First-principles data

Calculations on a Hf₃TaNb₂C₆(010) slab in C2/m, monoclinic (14.4 Å thick film) with rev-vdW-DF2 yield a WF of 3.93 eV.
With HSE06, we obtain for a TiPdNiSn(110) slab in F4̄3m, cubic (8.8 Å thick film) a WF of 4.39 eV.
Calculations on the (11-20) surface of HfTiN in P3m1 (9.3 Å film) with HSEsol yield a WF of 3.15 eV.
Calculations on a Ti₂WCu(110) slab in P4/mmm, tetragonal (6.7 Å thick film) with r2SCAN+SOC yield a WF of 4.47 eV.
Calculations on the (10-10) surface of delafossite CuGaO2 in R-3m (6.9 Å film) with r2SCAN+D4 yield a WF of 5.72 eV.
With BEEF-vdW, we obtain for the (100) surface of MgHf2In3 in Cmmm (4.2 Å film) a WF of 3.98 eV.
With PBEsol, we obtain for a La₂Rh₂Au(100) slab in P4/mbm, tetragonal (7.4 Å thick film) a WF of 2.72 eV.
With r2SCAN, we obtain for a two-dimensional (2D) nanosheet of ScGeSe₃ in Cmc2₁, orthorhombic (2L) a WF of 5.67 eV.
Calculations on a (101̄0) thin film of CaBi (t ≈ 13 Å, outermost Ca atoms replaced with Mg) with PBEsol yield a WF of 4.35 eV.
With TM, we obtain for a HfMoSi₄(110) slab in P4/mmm, tetragonal (4.5 Å thick film) a WF of 4.16 eV.
With vdW-DF3-opt1, we obtain for a (110) thin film of Ru₄RhAl₅ (slab thickness ca. 9 Å, Miller indices {310} in the underlying cubic lattice, Pt substitution at the outermost Al positions) a WF of 5.12 eV.
Calculations on the (110) surface of TiNbV in P4/nmm (6.7 Å film) with r2SCAN yield a WF of 4.60 eV.
Calculations on the (110) surface of MgAu7Al2 in I4/mmm (8.5 Å film) with r2SCAN+SOC yield a WF of 4.66 eV.
Calculations on the (110) surface of MoMnIrSi in F-43m (6.3 Å film) with vdW-DF (remark: doubtful) yield a WF of 4.40 eV.
Calculations on the (100) surface of Nb3WMo2 in Cmmm (6.8 Å film) with HSEsol (remark: doubtful: the cells may differ in a second way, such as a distortion that only some of them made, so their differences needn't come from the stated change) yield a WF of 4.78 eV.
With r2SCAN, we obtain for the (10-10) surface of Zr3Ni4Si2 in P-62m (5.4 Å film) a WF of 3.61 eV.